DFT results

HSE06 run on Ge4RuP4 [P1], -1.5% biaxial strain parallel to (001) finished: longest distance from P to its first shell of neighbours = 2.376 Å, strain normal to the (001) plane = 0.984 %
r2SCAN+D3(BJ) run on black elemental phosphorus, -2.25% axial strain in the [100] direction finished: longest distance from P to its first shell of neighbours = 2.251 Å, mean transverse strain = 0.860 %
r²SCAN run on B4PAsSb2 [Pmm2], under an applied pressure of 3 GPa finished: longest distance from P to its first shell of neighbours = 2.040 Å, change in volume = -2.257 %
r2SCAN+D3(BJ) run on Zr4P2Se3S [Pm], -0.75% axial strain in the [100] direction finished: longest distance from P to its first shell of neighbours = 2.647 Å, mean transverse strain = 0.167 %